r²SCAN+rVV10 predicts that the reaction MoF6 → MoF5* + F* (opening one of the surface's Si-N bonds) on Si-H/NH-terminated β-Si$_{3}$N$_{4}$(0001) (6.0 and 6.0 nm⁻², respectively) (1.50 nm² cell) has a q$_{Bader}$ of the reacting Si atom at the transition state of 3.13 e, a q$_{Bader}$ of the reacting N atom at the transition state of -1.99 e, a q$_{Bader}$ of the reacting Mo atom at the transition state of 3.03 e and a q$_{Bader}$ of the reacting F atom at the transition state of -0.81 e. r²SCAN+rVV10 gives the reaction [C6H5O]* + HfCl4 → Cl* + [C6H5O]HfCl3 at a full inhibitor layer of phenol (bound by phenol + OH* → C6H5O* + H2O; 4.1 per nm²) on amorphous SiO$_{2}$ with 4.1 OH per 100 Å² of surface (1.45 nm² cell) (remark: one patch of a glass that a learned potential made; the slab has a lower form) a q$_{Bader}$ of the reacting Si atom at the transition state of 3.30 e, a q$_{Bader}$ of the reacting O atom at the transition state of -1.39 e, a q$_{Bader}$ of the reacting Hf atom at the transition state of 2.45 e and a q$_{Bader}$ of the reacting Cl atom at the transition state of -0.68 e.